Simulation summary

GeTaCSn (space group P3m1) by PET-OMat-S (machine-learned potential) (remark: without LO-TO splitting) -> ω$_{max}$(Γ) 638 cm-1
Co3Pt (space group Pm-3m), at 20 GPa by SevenNet-l3i5 (machine-learned potential) (remark: without LO-TO splitting) -> ω$_{max}$(Γ) 271 cm-1
Sr$_{2}$TiHfO$_{6}$ (space group I4/m) by SevenNet-0+D3(BJ) (machine-learned potential) (remark: without LO-TO splitting) -> ω$_{max}$(Γ) 811 cm-1
SrCaTi$_{2}$O$_{6}$ (space group I-42m), (001) plane strained biaxially by -3.6% by r2SCAN+D3(BJ)-ATM (remark: without LO-TO splitting) -> ω$_{max}$(Γ) 882 cm-1
In$_{4}$Sb$_{3}$P (space group P-43m) by DFT-PBE (remark: without LO-TO splitting) -> ω$_{max}$(Γ) 258 cm-1
Li2SiO3 (space group Cmc21) by DFT-PBEsol (remark: without LO-TO splitting) -> ω$_{max}$(Γ) 1013 cm-1
YSmCuO$_{4}$ (space group I4mm) by MACE-MPA-0 (machine-learned potential) (remark: without LO-TO splitting) -> ω$_{max}$(Γ) 521 cm-1
CrMn$_{2}$Sn (space group Fm-3m) by PET-OMat-S (machine-learned potential) (remark: without LO-TO splitting) -> ω$_{max}$(Γ) 237 cm-1
In$_{3}$PAs$_{2}$ (space group Imm2) by GFN1-xTB (tight binding) (remark: without LO-TO splitting) -> ω$_{max}$(Γ) 326 cm-1
NbN (space group Fm-3m), at 8 GPa by PET-OMAD-S (machine-learned potential) (remark: without LO-TO splitting) -> ω$_{max}$(Γ) 455 cm-1
GaAlAs$_{2}$ (space group P3m1), (0001) plane strained biaxially by -2.4% by PET-OMat-S (machine-learned potential) (remark: without LO-TO splitting) -> ω$_{max}$(Γ) 363 cm-1
Al$_{2}$NP (space group R3m), (0001) plane strained biaxially by +1.5% by MACE-MPA-0 (machine-learned potential) (remark: without LO-TO splitting) -> ω$_{max}$(Γ) 642 cm-1
TiSiO$_{4}$ (space group Cmmm) by DFT-PBEsol (remark: without LO-TO splitting) -> ω$_{max}$(Γ) 849 cm-1
SnGeO$_{4}$ (space group Cmmm) by DFT (LDA) (remark: without LO-TO splitting) -> ω$_{max}$(Γ) 794 cm-1
Mo$_{3}$FeN$_{4}$ (space group P2/m) by MACE-MPA-0 (machine-learned potential) (remark: without LO-TO splitting) -> ω$_{max}$(Γ) 632 cm-1
CSi$_{5}$ (space group I-4m2) by GFN1-xTB (tight binding) (remark: without LO-TO splitting) -> ω$_{max}$(Γ) 503 cm-1